Computed values

formula  space group  functional  volume [Å³ per atom]
TaZrGe2Si2  C2  MACE-MPA-0 (machine-learned potential)  16.2